Calculated properties

RuIrO<sub>4</sub> (P-42<sub>1</sub>m) / r2SCAN meta-GGA / density of states within about 0.4 eV of the Fermi energy 0.460 states/eV per atom
orthorhombic BaCl2 (Pnma), neutral Cl vacancy (12-fold site), 24-atom cell / HSE06@PBE / calculated widest band gap in the vicinity of the Fermi level 4.739 eV / calculated occupied-unoccupied gap 1.042 eV / total spin moment m<sub>s</sub> of the cell 1 Bohr magnetons / maximum spin magnetic moment on a single atom 0.022 Bohr magnetons
filled skutterudite LaFe<sub>4</sub>Sb<sub>12</sub>, Co atom occupying a Fe lattice site (Co<sub>Fe</sub>), 25% Co / r2SCAN meta-GGA (remark: doubtful: the average over energy may be far from the value at the Fermi level itself, and can even change the other way) / density of states within about 0.4 eV of the Fermi energy 0.100 states/eV per atom
(010) Li<sub>2</sub>ScBiS<sub>4</sub> surface (C2/m), 3.8 Å film / SCAN (remark: doubtful: it includes the strain energy of another functional's geometry) / surface formation energy 0.5 J/m^2